Computed values

We ran DD-RSH-CAM on NaSi (C2/c) and found that its computed energy band gap is 1.84 eV.
We ran HSE06, as a correction to r2SCAN+rVV10 on the (001) surface of Ba2HgO2Cl2 (C2/m, no. 12) and found that its IP_HSE06 is 6.45 eV and its electron affinity χ calculated with HSE06 is 1.40 eV.
When SnGe2O6 (C2/c) is calculated with r2SCAN, from the elastic constants, the longitudinal sound velocity v_l (polycrystalline average) is 5.38 km/s, the v_t (polycrystal) is 3.18 km/s and the elastic Debye temperature is 441 K.
When the (112) surface of palladium aluminum phosphide Pd5AlP (P4/mmm, no. 123) is calculated with r2SCAN meta-GGA, the E_vac − E_F is 4.82 eV.
We ran DD-RSH-CAM with spin-orbit coupling on La3SbS6 (Cmc21, no. 36) and found that its computed DD-RSH-CAM direct–fundamental gap difference E_g,dir − E_g is 0.15 eV.
When the (120) surface of nickel boride Ni3B (Pnma, no. 62) (non-spin-polarized) is calculated with r2SCAN meta-GGA, the E_vac − E_F is 4.79 eV.
We ran r2SCAN+rVV10 on the (201) surface of sodium lead telluride NaPb3Te4 (Cmmm, no. 65) and found that its surface energy is 0.31 J m-2.
We ran r2SCANh on CaLa11In8Ga12O48 (F222) (remark: the magnetic order is undecided) and found that its max. atomic moment is 0.11 μB and its net magnetization is 0.01 T.
We ran r2SCAN meta-GGA on RhPd7 intermetallic (R-3m, no. 166) and found that its max. atomic moment is 1.30 μB, its net magnetization is 0.42 T, its abs(P(E_F)) is 58 % and its energy change from FM to the most stable non-FM ordering is 27 meV per magnetic atom.
When ordered Hf0.5Ti0.5O2 (P21212, no. 18) is calculated with HSE06 hybrid DFT, the magnetization M is 0.00 μB per atom.
We ran r2SCAN meta-GGA on the potassium silver lanthanum fluoride K24Ag7LaF48 (P-1, no. 2) (remark: the magnetic order is undecided) and found that its magnetization M is 0.07 μB per atom.
We ran r2SCAN meta-GGA on the (100) surface of Y6Fe2In intermetallic (Immm, no. 71) (remark: on (100), next to In and Y) and found that its final-state energy for H2 dissociation onto adjacent sites (r2SCAN) is -1.19 eV.
When the (001) surface of ThOSe (P4/nmm, no. 129) is calculated with r2SCAN+rVV10, the χ (semilocal DFT) is 5.03 eV and the semi-local DFT ionization potential (IP) is 6.20 eV.
We ran the study of adsorption in HSE06 (starting from r2SCAN+rVV10's structures) on the (10-14) surface of cesium neodymium telluride CsNdTe2 (R-3m, no. 166) and found that its adsorption energy E_ads of CO calculated with the HSE06 hybrid functional is -0.39 eV.
We ran r2SCAN meta-GGA on the calcium aluminum phosphide CaAl2P2 (P63/mmc, no. 194) and found that its computed minimum direct band gap is 2.09 eV.
We ran r2SCAN meta-GGA on Hg12Cd11NiO24 (C2/m) and found that its formation enthalpy is -0.84 eV per atom.
We ran r2SCAN+rVV10 on the (21-30) surface of barium tantalum selenide BaTaSe3 (P63/mmc, no. 194) (remark: perhaps lowered by a distortion) and found that its surface energy is 0.45 J m-2.
When the (331) surface of MgAuIn intermetallic (F-43m, no. 216) is calculated with r2SCAN+rVV10, the surface energy is 1.03 J m-2.
When a dilute Cl solute in alpha-Ti3AlC2 is calculated with r2SCAN meta-GGA, the heat of solution of chlorine on the carbon sublattice is -0.48 eV, the solution energy of Cl on the C site at saturation is 2.34 eV and the change in supercell volume on replacing one carbon atom with chlorine is 7.9 Å^3.
We ran r2SCAN, averaged at 300 K, over all directions on LiZnBO3 (Cc, no. 9) and found that its average hole effective mass is 2.67 m_e.
When the (110) surface of AcSi2 (I41/amd) is calculated with r2SCAN meta-GGA, the surface energy is 0.81 J m-2.
We ran G0W0 with the Bethe-Salpeter equation (from r2SCAN) on Ta3O6N (Cm, no. 8) (remark: estimated for the indirect exciton, with the direct one at 3.60 eV) and found that its computed optical bandgap at the G0W0/BSE level is 3.21 eV.
We ran r2SCAN+rVV10 on the (110) surface of lithium copper indium telluride LiCuIn2Te4 (I-4, no. 82) and found that its surface energy is 0.44 J m-2.
We ran r2SCAN meta-GGA on the (001) surface of strontium gallium tin nitride Sr2GaSnN (P21/m, no. 11) and found that its surface energy is 0.58 J m-2.